{"formula": "In2Al4P5Sb", "sg": "P3m1", "case": "+1% biaxial strain in the (10-10) plane", "xc": "r²SCAN", "energy relative to the unstrained structure [meV per atom]": 2.184, "average in-plane normal stress (+ tensile, − compressive) [GPa]": 1.484}
{"formula": "CoInGe", "sg": "P4/nmm", "xc": "vdW-DF2", "remark": "doubtful: it includes the strain energy of another functional's geometry", "heat of formation [eV/atom]": 0.24}
{"formula": "SrMoTeO6", "sg": "#149", "case": "constrained to the SrMnTeO6 lattice", "xc": "GGA-PBEsol", "elastic modulus C33 [GPa]": 142.6, "elastic modulus C44 [GPa]": 49.66, "Poisson's ratio (Voigt–Reuss–Hill average)": 0.403, "longitudinal sound speed in the polycrystalline material [km s⁻¹]": 5.694, "shear sound speed (polycrystalline) [km s⁻¹]": 2.297, "Debye temperature derived from elastic moduli [K]": 326.4}
{"formula": "Sn2GeS6", "sg": "#148", "xc": "r²SCAN+rVV10", "hole effective mass mh* harmonically averaged over directions [m₀]": 1.464}
{"formula": "Pb2Mg2SSe3", "sg": "#156", "case": "constrained to the Pb2Cd2SSe3 lattice", "xc": "mTASK", "calculated Eg^dir [eV]": 3.106}
{"formula": "Pt2Ni2AgRu3", "sg": "I4mm", "xc": "GGA-PBEsol", "remark": "doubtful: it relaxed to a cell whose proportions differ from the given one's by over 8%", "density of states within about 0.4 eV of the Fermi energy [states/eV per atom]": 1.508}
{"formula": "V5Ir", "sg": "#65", "xc": "r²SCAN", "heat of formation [eV/atom]": -0.36}
{"formula": "LuCo2In", "sg": "#51", "xc": "GGA-PBEsol", "heat of formation [eV/atom]": -0.26}
{"formula": "Y2In2Ge2N", "sg": "#139", "xc": "optB88-vdW", "calculated band gap [eV]": 0.00}
{"formula": "CsHTe", "sg": "#11", "xc": "SCAN", "hole effective mass mh* harmonically averaged over directions [m₀]": 0.860}
{"formula": "RuSi2", "sg": "Fm-3m", "xc": "r²SCAN", "V/N [A^3/atom]": 14.9}
{"formula": "Sb2NaTe4", "sg": "P3m1", "xc": "PET-OMat-S (machine-learned potential)", "remark": "doubtful: it includes the strain energy of another functional's geometry", "heat of formation [eV/atom]": -0.09}
{"formula": "VPt4", "sg": "#12", "case": "constrained to the VAu4 lattice", "xc": "GGA-PBEsol", "density of states within about 0.4 eV of the Fermi energy [states/eV per atom]": 1.292}
{"formula": "CoSnAl2", "sg": "#63", "xc": "HSE06", "density of states within about 0.2 eV of the Fermi energy [states/eV per atom]": 0.276, "Voigt–Reuss–Hill shear modulus [GPa]": 62.71, "Hill Young's modulus EH [GPa]": 160.1, "Poisson's ratio (Voigt–Reuss–Hill average)": 0.276, "longitudinal sound speed in the polycrystalline material [km s⁻¹]": 5.760, "shear sound speed (polycrystalline) [km s⁻¹]": 3.204}
{"formula": "CoPtNi2Ag4", "sg": "I4mm", "xc": "LDA", "calculated band gap [eV]": 0.00}
{"formula": "D03 trimanganese silicide", "case": "(001) in-plane biaxial strain of -0.5%", "xc": "GGA-PBEsol", "remark": "doubtful", "orbital moment of the most magnetic element [Bohr magnetons]": 0.011, "energy relative to the unstrained structure [meV per atom]": 0.597, "average in-plane normal stress (+ tensile, − compressive) [GPa]": -1.487}
{"formula": "MnRh2SeO8", "sg": "#10", "xc": "MACE-MPA-0 (machine-learned potential)", "remark": "doubtful", "lowest optical-branch frequency at the BZ center (negative for an imaginary mode) [1/cm]": 92.63}
{"formula": "B2 scandium antimonide", "xc": "GGA-PBEsol", "density of states within about 0.2 eV of the Fermi energy [states/eV per atom]": 1.348}
{"formula": "BaRuNi3O8", "sg": "#166", "xc": "GGA-PBEsol", "net magnetic moment μ [μB/atom]": 0.07}
{"formula": "Ti3Ru3IrPt2Sn3", "sg": "#44", "xc": "r²SCAN", "a [Å]": 4.154, "b [Å]": 12.44, "c-axis length [Å]": 7.328, "calculated density [g/cc]": 12.14, "average nearest-neighbor distance [Å]": 2.744, "shortest Ti–neighbor distance in the first coordination shell [Å]": 2.710}
{"formula": "SiHI3", "sg": "#173", "case": "at 2 GPa", "xc": "r²SCAN+D3(BJ)", "calculated Eg^dir [eV]": 3.501}
{"formula": "Ca2MgHgSb4", "sg": "I-4m2", "xc": "r²SCAN", "remark": "doubtful: the k-mesh, or the interpolation on it, may be too coarse", "density of states within about 0.2 eV of the Fermi energy [states/eV per atom]": 0.140}
{"formula": "uranium trisilicide (USi3)", "sg": "#221", "case": "(001) in-plane biaxial strain of +1%", "xc": "LDA+SOC", "density of states within about 0.2 eV of the Fermi energy [states/eV per atom]": 0.895, "mean carrier speed at the Fermi energy [10⁵ m/s]": 3.635, "energy relative to the unstrained structure [meV per atom]": 2.812, "average in-plane normal stress (+ tensile, − compressive) [GPa]": 2.799}
{"formula": "Be2Mg3Se2Te3", "sg": "R3m", "case": "+1% biaxial strain in the (0001) plane", "xc": "r²SCAN+rVV10", "V/N [A^3/atom]": 26.5}
{"formula": "RuIn3", "sg": "#136", "case": "-1.6% [100] uniaxial strain", "xc": "r²SCAN", "energy relative to the unstrained structure [meV per atom]": 2.260, "uniaxial stress σ (positive in tension) [GPa]": -1.937}
{"formula": "ordered ScTe0.5S0.5", "sg": "#123", "case": "constrained to the Sc2TeSe lattice", "xc": "PET-OMAD-S (machine-learned potential)", "B0 [GPa]": 69}
{"formula": "LaCmBr3Cl3", "sg": "#174", "xc": "r²SCAN", "net magnetic moment μ [μB/atom]": 0.88}
{"formula": "Mg2GeTe4", "sg": "#121", "xc": "WC", "remark": "doubtful: the differences between the cells may be largely numerical noise or rounding", "B0 [GPa]": 23}
{"formula": "Zr4InBi", "sg": "#65", "case": "(100) in-plane biaxial strain of +3%", "xc": "r²SCAN", "maximum first-shell bond length around zirconium [Å]": 3.418, "εzz (z normal to the (100) plane) [%]": -2.259}
{"formula": "Fe2Co5Ni", "sg": "#139", "case": "-1% [001] uniaxial strain", "xc": "LDA", "energy relative to the unstrained structure [meV per atom]": 0.474, "uniaxial stress σ (positive in tension) [GPa]": -1.616}
{"formula": "HgZn4S4Te", "sg": "Imm2", "xc": "r²SCAN", "heat of formation [eV/atom]": -0.73}
{"formula": "Zr4TiCrN6", "sg": "C2/m", "xc": "WC", "remark": "doubtful: it includes the strain energy of another functional's geometry", "heat of formation [eV/atom]": -1.71}